We ran r2SCAN+rVV10 on oxygen vacancy near the interface of silicon (001) with Si₄O₅N₂ (0.3 Å into the amorphous Si4O5N2 from interface 1, total charge 0, reaction: Si-Si + HCl → Si-Cl + H-Si) (remark: one path at one site in one model; not checked against measurements) and found that its barrier for the forward reaction is 1.60 eV, its reverse barrier is 1.52 eV and its ΔE = E_final − E_initial is 0.08 eV.
When an Al atom (bonded to 2 C and Cl, and to O of the surface) of intact adsorbed AlMe2Cl on dried amorphous SiO2, with strained, exposed Si and 1.4 free OH per nm² (coverage 0.69 per nm²) is calculated with HSE06 ΔSCF on r2SCAN+rVV10 geometries (remark: not checked against measurements; one small patch, and a learned potential made the glass; the surface is metastable, as it has a lower form; at best metastable, as a reacted form is lower), the Al 2p3/2 XPS chemical shift vs. gas-phase Al(CH3)2Cl (its Al bonded to 2 C and Cl) is -0.68 eV.
We ran HSE06 on r2SCAN geometries on Zr-doped ZnO (P63mc, 2.08% of Zn sites substituted, 8.8×10²⁰ cm⁻³) (periodically repeated neutral dopants, lattice constants fixed at the undoped r2SCAN values, no SOC) (remark: not checked against measurements) and found that its Fermi energy EF above the conduction-band minimum (CBM) is 1.473 eV.
We ran r2SCAN+rVV10 on C substituting for S (CS) in 1T-HfS₂ and found that its minimum C–S interatomic distance in charge state +2 is 1.86 Å, its carbon displacement from the lattice site in the +2 charge state is 2.14 Å, its minimum C–S interatomic distance in charge state +1 is 1.80 Å, its carbon displacement from the lattice site in the +1 charge state is 1.51 Å, its minimum C–Hf interatomic distance in charge state -2 is 2.07 Å and its carbon displacement from the lattice site in the -2 charge state is 0.50 Å.
When the reaction Rh(cod)(Cp)* → Rh(cyclo[CH2CH2CHCHCH2CHCHCH])(Cp)* + H* on Rh(111) precovered with 3.8 NH per nm² (1.57 nm² cell, cod: 1,5-cyclooctadiene) is calculated with optB88-vdW//rev-vdW-DF2 (remark: the same calculation in rev-vdW-DF2 missed its lab check on clean surfaces' barriers; any barrier to entering the layer is left out), the ETS − E(gas-phase reactant) is -0.42 eV.
When the gas-phase dissociative ionization e⁻ + PH(tBu) → PH + tBu⁺ + 2 e⁻ is calculated with ωB97M-V//ωB97X-D3(BJ) (remark: not checked against measurements), the minimum energy thermochemically required for the reaction at 0 K is 9.22 eV.
When O interstitial at the asymmetric Σ33 (2̄ 1̄3 5)/(3̄ 3̄ 2) grain boundary in bcc Mo (misorientation angle 33.6°) (site ranked 47 of 90 by stability with a machine-learned interatomic potential (1 = most stable), 0.72 solute atoms/nm²) is calculated with PBEsol + Landauer transport (remark: the same calculation in r2SCAN missed its lab check on pure metals' clean boundaries), the solute-induced increase in specific grain boundary resistance is 0.043 fΩ m², the ASR (area-specific resistance) is 0.856 fΩ m², the ⟨R⟩ for electrons impinging from the (2̄ 1̄3 5) grain is 52.2 %, the ⟨R⟩ for electrons impinging from the (3̄ 3̄ 2) grain is 51.4 % and the conductance per area from the Landauer formula is 0.6051 ×10¹⁵ S/m².
We ran DD-PBE0 on HSE06 geometries on Mn substituting for Ga (MnGa) in beta-Ga₂O₃ (charge 0, spin 2, on the Ga site with 6 O at a mean 2.00 Å, about C1 symmetry, nucleus: Ga with 6 O at 1.94 to 2.07 Å, 3.06 Å from the atom with the most spin, mean of 2 alike) and found that its ⁶⁹Ga nuclear quadrupole coupling eQV_zz/h is 10.9 MHz and its Voronoi spin population of the atom is 0.003 electrons.
We ran HSE06 on r2SCAN geometries on a Ga atom (bonded to 4 O; 3.43 Å from the defect) at interstitial H (charge -1; as a hydroxyl; nearest metals Ga at 2.5 Å, Zn at 2.7 Å, In at 2.8 Å, In at 3.1 Å and In at 3.1 Å) in low-density a-InGaZnO₄ (ρ = 4.75 g/cm³) (remark: such values missed their lab check; a learned potential made the glass; metals trap two of the electrons, and in HSE06 such forms are almost never as stable as charge +1; includes a lasting rearrangement of the glass) and found that its ⁷¹Ga quadrupole coupling C_Q (eQV_zz/h) is -24.1 MHz.
We ran transition-state theory on r2SCAN+rVV10 (no better than guessing on published processes) on the initial uptake of MoCl5 after the inhibitor (dimethylamino)trimethylsilane (100 Pa; a layer with a one-molecule gap in each cell wherever it stays) on Si(100)-(2×1) with H-Si-Si-H dimers versus OH-terminated amorphous SiO₂ (4.1 groups/nm²) (at 10 Pa precursor) (remark: this method missed its lab check on sticking probabilities; first steps on ideal surfaces, not a film's selectivity; one patch of a glass that a learned potential made; the slab has a lower form; this approach missed its lab check on selectivity) and found that its common logarithm of the H-terminated Si to SiO₂ uptake-rate ratio at T = 250 °C is 1.4.
We ran CCSD(T)//ωB97X-D3(BJ) on the gas-phase dissociative electron attachment e⁻ + AlH(NH2)2 → Al(NH2)2 + H⁻ (remark: not checked against measurements) and found that its minimum energy thermochemically required for the reaction at 0 K is 3.01 eV.
When O3 adsorbed on bare TiN(111), ending in Ti (coverage 1.08 per nm², reacted: split into 3 × O (on Ti), 2 O-O bonds opened) is calculated with r2SCAN+rVV10 (remark: may include a change of the slab's magnetic state; the slab's magnetism is unchecked; the slab's magnetism is probably much exaggerated), the nonlocal dispersion component of E_ads is -0.23 eV.